formula & symmetry & method & volume per atom [A^3/atom] \\
\hline
ZnCa & Cmcm & r2SCAN+rVV10 & 26 \\
Mn3CoTlO8 & P-3m1 & r2SCAN+rVV10 & 14 \\